Calculations on the reaction Co(acac)2(g) + 3 HCHO(g) → Co(s) + 3 C2H2(g) + 7 CO(g) + 7 H2(g) (acac: acetylacetonate) with ωB97M-V with measured sublimation enthalpies (remark: this method missed its lab check) yield a ΔrH(298 K) of 10.91 eV.